When tetragonal CdGe2Hg2MgP8Si2 (P-4) is calculated with DFT (r2SCAN), the E_form is -0.21 eV per atom.
We ran r²SCAN+rVV10 on tetragonal Be2CuInTe4 (I-4) and found that its E_form is -0.38 eV per atom.
When triclinic BiO16Rb4Sr4V3 (P-1) is calculated with DFT (r2SCAN), the E_form is -2.57 eV per atom.
We ran DFT (r2SCAN) on rhombohedral F2SZn (R3) and found that its E_form is -1.79 eV per atom.
We ran r²SCAN+rVV10 on tetragonal BCsS4 (P4/ncc) and found that its E_form is -0.68 eV per atom.
We ran rev-vdW-DF2 on triclinic Br8Cl8Ga7Tl (P1) and found that its E_form is -0.91 eV per atom.
We ran DFT (r2SCAN) on LaCoAl (Pnma) and found that its E_form is -0.23 eV per atom.
When rhombohedral As7PtTe14Ti14 (R-3) is calculated with DFT (r2SCAN), the E_form is -0.88 eV per atom.
In the lab, As2CdGe (I-42d) shows a formation enthalpy of -64.8 kJ/mol. We ran DFT (r2SCAN) on chalcopyrite As2CdGe and found that its E_form is -0.15 eV per atom.
We ran DFT (r2SCAN) on orthorhombic Be2GaGe2N5 (C2221) and found that its E_form is -0.72 eV per atom.
We ran DFT (r2SCAN) on Hf5CuSn3 (P63/mcm) and found that its E_form is -0.42 eV per atom.
We ran hybrid DFT (HSE06) on monoclinic BrCs3H8S3Se2 (Cm) and found that its E_form is -0.59 eV per atom.
We ran DFT (r2SCAN) on tetragonal HfO8ScSiV (I-4m2) and found that its E_form is -3.27 eV per atom.
When cubic Nb6PdZn (Pm-3) is calculated with r²SCAN+rVV10, the E_form is -0.10 eV per atom.
We ran HSEsol on rhombohedral GaMg12Se16Zn3 (R3m) and found that its E_form is -1.22 eV per atom.
When monoclinic Al2F6KO6RbTa2 (Cm) is calculated with DFT (r2SCAN), the E_form is -3.37 eV per atom.
We ran DFT (r2SCAN) on Dy12Ti2Si10O41 (C2/m) and found that its E_form is -3.49 eV per atom.
We ran DFT (r2SCAN) on ThGe (I41md) and found that its E_form is -0.53 eV per atom.
We ran DFT (r2SCAN) on monoclinic AlAsCdSe2Zn (P2) and found that its E_form is -0.70 eV per atom.
When triclinic La8O32PdTa6Te (P1) is calculated with r²SCANh, the E_form is -3.17 eV per atom.
When V6MoTc2 (C2/m) is calculated with DFT (r2SCAN), the E_form is -0.30 eV per atom.
We ran DFT (r2SCAN) on orthorhombic B2NiW (Cmcm) and found that its E_form is -0.25 eV per atom.
We ran DFT (r2SCAN) on tetragonal Al18AuBa5Pt (P4/nmm) and found that its E_form is -0.40 eV per atom.
When hexagonal CaN2Sn (P63/mmc) is calculated with hybrid DFT (HSE06), the E_form is -0.37 eV per atom.
We ran DFT (r2SCAN) on tetragonal GeNb2 (I4/mcm) and found that its E_form is -0.43 eV per atom.
When trigonal CuIn3Ni (P3m1) is calculated with r²SCAN+rVV10, the E_form is -0.13 eV per atom.
When ZnTiN2 (Cc) is calculated with r²SCAN+rVV10, the E_form is -1.07 eV per atom.
We ran r²SCAN+rVV10 on trigonal ClI18Pb8Tb18 (P-3m1) and found that its E_form is -1.29 eV per atom.
When cubic IrPaSi (F-43m) is calculated with DFT (r2SCAN), the E_form is -0.70 eV per atom.
When rhombohedral BaHf2O6Pb (R3) is calculated with DFT (r2SCAN), the E_form is -3.22 eV per atom.
When monoclinic Br3SbSr3 (P21/m) is calculated with DFT (r2SCAN), the E_form is -2.01 eV per atom.
We ran r²SCAN+U+rVV10 on monoclinic Cu9O10 (P21/c) and found that its E_form is -0.73 eV per atom.